DFT results

According to PET-OMat-S (machine-learned potential), MnTiVS4 (space group #8) has a formation energy from the elements of -1.02 eV atom⁻¹.
According to SevenNet-0 (machine-learned potential), Sc2MoSi2 (space group #127) has a formation energy from the elements of -0.75 eV atom⁻¹.
At the DFT-LDA level, Co4Cu (space group #166) (remark: doubtful: it includes the strain energy of another functional's geometry) shows a formation energy from the elements of 0.07 eV atom⁻¹.
According to MACE-MPA-0 (machine-learned potential), Mn4PdPtNi6 (space group #12) has a formation energy from the elements of -0.12 eV atom⁻¹.
At the r²SCAN level, Ta3V2Mo3 (space group #71) shows a formation energy from the elements of -0.14 eV atom⁻¹.
At the r2SCAN+rVV10 level, a nanosheet of BaPb2C2O6F2 (space group #166) (1L) shows a formation energy from the elements of -2.14 eV atom⁻¹.
According to DFT-LDA, HfGe (space group #63) (remark: doubtful: it includes the strain energy of another functional's geometry) has a formation energy from the elements of -0.72 eV atom⁻¹.
According to HSE, NbMo3W2CN5 (space group #6) has a formation energy from the elements of -0.39 eV atom⁻¹.
At the PET-MAD-S 1.6 (machine-learned potential) level, NaTl2AlF6 (space group Fm-3m) shows a formation energy from the elements of -3.02 eV atom⁻¹.
At the GGA-PBEsol level, Ni6Co2Cu3Al (space group Immm) shows a formation energy from the elements of -0.08 eV atom⁻¹.
At the GGA-PBEsol level, SrRuSi2 (space group #11) shows a formation energy from the elements of -0.61 eV atom⁻¹.
According to GGA-PBEsol, CdMg3S3Se (space group Amm2) has a formation energy from the elements of -1.17 eV atom⁻¹.
At the HSE level, SrCoO6At (space group #149) shows a formation energy from the elements of -1.19 eV atom⁻¹.
At the r²SCAN level, La2Ti3MnB4 (space group #21) (remark: doubtful: it includes the strain energy of another functional's geometry) shows a formation energy from the elements of -0.14 eV atom⁻¹.
According to mBEEF, a nanosheet of gamma-H4NBr (space group #129) (1L) (remark: doubtful: it includes the strain energy of another functional's geometry) has a formation energy from the elements of -0.51 eV atom⁻¹.
According to PET-MAD-S 1.6 (machine-learned potential), Y4Ir2Pd (space group R-3m) has a formation energy from the elements of -0.87 eV atom⁻¹.